First-principles data

Ag8Y3, (001)-oriented slab, ~11 Å thick ({210} of the parent cubic lattice), outermost Ag replaced by Au by DFT-PBEsol => ⟨dNN⟩ 2.868 Å, distance between the outermost atomic planes 9.012 Å, nearest-neighbor distance between a substituted site and the rest of the film 2.840 Å
C2OZr6 (Pnnm), (010) face, thickness t = 8.5 Å by DFT-r2SCAN => ⟨dNN⟩ 2.235 Å, distance between the top and bottom atomic planes of the slab 7.194 Å, separation of the closest pair of atoms 2.157 Å
α-SnO (P4/nmm), sheet, 3 layers by r²SCAN+D3(BJ) => ⟨dNN⟩ 2.222 Å, distance between the outermost atomic planes 12.00 Å, mean interlayer distance 4.833 Å
La3Au2Si4 (C2/m), (010) surface, 8.5 Å film by DFT-r2SCAN => ⟨dNN⟩ 2.628 Å, distance between the top and bottom atomic planes of the slab 6.367 Å, separation of the closest pair of atoms 2.333 Å
Zr2TiVC4 (R3m), (11-20) surface, 6.3 Å film by DFT-r2SCAN => ⟨dNN⟩ 2.047 Å, distance between the top and bottom atomic planes of the slab 4.828 Å, separation of the closest pair of atoms 1.896 Å
Pd2Sr2Zn3 (C2/m), (010) face, thickness t = 10.3 Å by DFT-r2SCAN => ⟨dNN⟩ 2.682 Å, distance between the top and bottom atomic planes of the slab 8.596 Å, separation of the closest pair of atoms 2.510 Å
Sc3Sn (Pm-3m), (111) face, thickness t = 10.3 Å by DFT-PBEsol => ⟨dNN⟩ 3.124 Å, distance between the top and bottom atomic planes of the slab 7.729 Å, separation of the closest pair of atoms 3.118 Å
Al2Au6Cu (Fmmm), (001) face, thickness t = 18.6 Å by DFT-r2SCAN => ⟨dNN⟩ 2.653 Å, distance between the top and bottom atomic planes of the slab 16.60 Å, separation of the closest pair of atoms 2.633 Å
Co6Pd (I4/mmm), (100) face, thickness t = 6.3 Å by DFT-r2SCAN => ⟨dNN⟩ 2.384 Å, distance between the top and bottom atomic planes of the slab 5.407 Å, separation of the closest pair of atoms 2.340 Å
Al4As3InP2 (Cm), (010) face, thickness t = 6.0 Å by DFT-HSE06 => ⟨dNN⟩ 2.392 Å, distance between the top and bottom atomic planes of the slab 4.505 Å, separation of the closest pair of atoms 2.314 Å
CaNNiP (P4/nmm), (100) face, thickness t = 9.0 Å by DFT-r2SCAN => ⟨dNN⟩ 1.946 Å, distance between the top and bottom atomic planes of the slab 7.419 Å, separation of the closest pair of atoms 1.605 Å
Ga2PdSc4Zn, (11-20)-oriented slab, ~9 Å thick ({110} of the parent cubic lattice), outermost Ga replaced by Sn by DFT-PBEsol => ⟨dNN⟩ 2.803 Å, distance between the outermost atomic planes 7.965 Å, nearest-neighbor distance between a substituted site and the rest of the film 2.891 Å
AlMgY, (10-10)-oriented slab, thickness ≈ 9 Å, La substituted for the outermost Y by DFT-PBEsol => ⟨dNN⟩ 2.964 Å, distance between the outermost atomic planes 7.774 Å, nearest-neighbor distance between a substituted site and the rest of the film 3.060 Å
Pd5Sn (Cmme), (110) face, thickness t = 9.1 Å by DFT-r2SCAN => ⟨dNN⟩ 2.750 Å, distance between the top and bottom atomic planes of the slab 6.874 Å, separation of the closest pair of atoms 2.703 Å
CaPt2Y (Fm-3m), (110) face, thickness t = 12.1 Å by DFT-r2SCAN => ⟨dNN⟩ 2.902 Å, distance between the top and bottom atomic planes of the slab 10.26 Å, separation of the closest pair of atoms 2.837 Å
Fe3Ir (Pmmn), (100) face, thickness t = 8.0 Å by DFT-PBEsol (remark: doubtful) => ⟨dNN⟩ 2.460 Å, distance between the top and bottom atomic planes of the slab 6.054 Å, separation of the closest pair of atoms 2.409 Å